Simulation summary

Ir₇Pt (Fmm2, No. 42), -3% uniaxial strain along [001] by DFT-r2SCAN => density of states within about 0.2 eV of the Fermi level 1.190 states/eV per atom, energy relative to the unstrained cell 21.47 meV/atom, uniaxial stress, positive in tension -16.23 GPa
La₃Al₂In₄ (C2/m, No. 12) by HSEsol => density of states within about 0.2 eV of the Fermi level 0.325 states/eV per atom
Yb2AgAuIn4 (Amm2), +3% uniaxial strain along [010], other dimensions held by DFT-r2SCAN (remark: doubtful: the average over energy may be far from the value at the Fermi level itself, and can even change the other way) => density of states within about 0.2 eV of the Fermi level 2.263 states/eV per atom
MgCoAu₂B (P4/mmm, No. 123), on the lattice of MgCoCu2B by DFT-r2SCAN => density of states within about 0.2 eV of the Fermi level 0.353 states/eV per atom, spin polarisation near the Fermi level -23.35 %, largest spin moment on one atom 1.185 μB
PuNTe (P4/nmm, No. 129), +1% biaxial strain in the (001) plane by DFT-r2SCAN => density of states within about 0.2 eV of the Fermi level 0.568 states/eV per atom, spin polarisation near the Fermi level 41.00 %, largest spin moment on one atom 4.039 μB
Mn₂CoPd₆ (Fmmm, No. 69) by DFT-PBEsol => density of states within about 0.2 eV of the Fermi level 0.961 states/eV per atom, spin polarisation near the Fermi level -4.13 %, largest spin moment on one atom 3.578 μB
yttrium nickel borocarbide (YNi₂B₂C) (I4/mmm, No. 139) by DFT-PBEsol => density of states within about 0.2 eV of the Fermi level 0.476 states/eV per atom
MoSi2-type Ti₂Pd, +0.75% shear strain between [100] and [001] by DFT (LDA) => density of states within about 0.2 eV of the Fermi level 0.665 states/eV per atom, mean Fermi velocity 4.001 10⁵ m/s